First-principles data

Hg3S2Se (space group #157); PET-OMat-S (machine-learned potential); bulk modulus B: 45 GPa